Simulation summary

[PBEsol] Cu3CdRh2 in Cmmm, no. 65, same cell size and shape as Rh2CdZn3: DOS within ~0.2 eV of E_F = 1.091 states/eV per atom
[r²SCAN+D3(BJ)] 3R-NbSe2 in R3m, no. 160: DOS within ~0.2 eV of E_F = 0.917 states/eV per atom, avg. Fermi velocity v_F = 2.354 10⁵ m/s
[SevenNet-l3i5 (machine-learned potential)] In5AgLa in P4/mmm, no. 123: ΔH_f = -0.3 eV/atom
[SCAN+rVV10] Al8Pt3Pd in Pm-3m, no. 221: E_mix (ref. PdAl2 and PtAl2, both Fm-3m) = 0.874 meV atom⁻¹
[HSE06] Ca4Sc4Ga2O13 in I-42m: calculated energy gap = 5.0 eV
[LDA] AgCo2Zr2 in C2/m, no. 12: magnetic moment = 0.1 Bohr magnetons per atom
[LDA] AgZnGaSe3 in Cm: volume per atom = 23 Å3/atom
[MACE-MPA-0 (machine-learned potential)] AlNb in Cm, no. 8: ΔH_f = -0.3 eV/atom
[HSE06] InAlOs2O8 in P-1, no. 2: largest local spin magnetic moment μ_spin = 1.546 μ_B
[PBEsol] In4GaNSb4 in R3m: volume per atom = 29 Å3/atom
[Stillinger-Weber (force field)] Zn4SSeTe2 in Amm2, no. 38: bulk elastic modulus = 82 GPa
[SevenNet-0 (machine-learned potential)] RhAu2CsCl6 in R-3, no. 148, at 6 GPa (remark: without LO-TO splitting): highest Γ-point phonon frequency = 321 cm^-1
[SevenNet-0 (machine-learned potential)] Rh2Cr in Cmcm, no. 63 (remark: doubtful: it relaxed to a cell whose proportions differ from the given one's by over 8%): softest optical mode frequency at q = 0 (negative if unstable) = 22.87 cm^-1
[HSEsol+SOC] HfTaNbC3 in P3m1: DOS within ~0.2 eV of E_F = 0.217 states/eV per atom
[M08-SO] Ac2NTeI in C2/m: calculated energy gap = 2.9 eV
[r2SCAN] Zn2KBO3Cl2 in R32, no. 155, (0001) plane strained biaxially by +1.5% (remark: without LO-TO splitting): highest Γ-point phonon frequency = 1243 cm^-1